{"compound": "ZrGaAl₆", "space_group": "#65", "method": "r2SCAN", "total magnetic moment per atom [μB/atom]": 0.00}
{"compound": "KPb₂MnBr₈", "space_group": "#10", "method": "r2SCAN+U+rVV10", "total magnetic moment per atom [μB/atom]": 0.00}
{"compound": "Rh2CrGa", "space_group": "Fm-3m", "method": "r2SCAN", "total magnetic moment per atom [μB/atom]": 0.00}
{"compound": "Mn₂Ru₃Al", "space_group": "#65", "method": "r2SCAN", "total magnetic moment per atom [μB/atom]": 0.00}
{"compound": "CsPbMnCl₆", "space_group": "#1", "method": "r2SCAN+U+rVV10", "total magnetic moment per atom [μB/atom]": 0.44}
{"compound": "Fe₆Rh₃N", "space_group": "#166", "method": "r2SCAN", "total magnetic moment per atom [μB/atom]": 2.01}
{"compound": "Li₄OsTcO₆", "space_group": "#5", "method": "r2SCAN", "total magnetic moment per atom [μB/atom]": 0.00}
{"compound": "VNi₄Pt", "space_group": "#216", "method": "r2SCAN", "total magnetic moment per atom [μB/atom]": 0.17}
{"compound": "Zr3Zn3Ga", "space_group": "Imm2", "method": "r2SCAN", "total magnetic moment per atom [μB/atom]": 0.00}
{"compound": "Am(NO₃)(SO₄)·3H₂O", "space_group": "#11", "method": "r2SCAN+rVV10", "total magnetic moment per atom [μB/atom]": 0.32}
{"compound": "K₂CaPaSe₄", "space_group": "#10", "method": "r2SCAN+rVV10", "total magnetic moment per atom [μB/atom]": 0.00}
{"compound": "Pd3Pt2Ag", "space_group": "P4/mmm", "method": "r2SCAN", "total magnetic moment per atom [μB/atom]": 0.20}
{"compound": "CaCuGe", "space_group": "#194", "method": "r2SCAN", "total magnetic moment per atom [μB/atom]": 0.11}
{"compound": "Cs2CeInCl6", "space_group": "Pmmn", "method": "r2SCAN+U", "total magnetic moment per atom [μB/atom]": 0.10}
{"compound": "Ce₃MnAlS₇", "space_group": "#173", "method": "r2SCAN", "total magnetic moment per atom [μB/atom]": 0.00}
{"compound": "Ti₂Co", "space_group": "#139", "method": "r2SCAN", "total magnetic moment per atom [μB/atom]": 0.19}
{"compound": "TlCrGeSe3", "space_group": "P21/m", "method": "r2SCAN+rVV10", "total magnetic moment per atom [μB/atom]": 0.50}
{"compound": "La4InGe", "space_group": "P21/m", "method": "r2SCAN", "total magnetic moment per atom [μB/atom]": 0.09}
{"compound": "Rb₃CrPu₂Te₆", "space_group": "#12", "method": "r2SCAN+rVV10", "total magnetic moment per atom [μB/atom]": 0.00}
{"compound": "Ni2PdTe4", "space_group": "Fd-3m", "method": "r2SCAN", "total magnetic moment per atom [μB/atom]": 0.06}
{"compound": "Ba₄GdPt₃O₁₂", "space_group": "#12", "method": "r2SCAN", "total magnetic moment per atom [μB/atom]": 0.30}
{"compound": "CeRh", "space_group": "#63", "method": "r2SCAN", "total magnetic moment per atom [μB/atom]": 0.15}
{"compound": "CsK₂CoO₂", "space_group": "#139", "method": "r2SCAN", "total magnetic moment per atom [μB/atom]": 0.00}
{"compound": "FrAm2Ta3O10", "space_group": "P4/mmm", "method": "r2SCAN", "total magnetic moment per atom [μB/atom]": 0.00}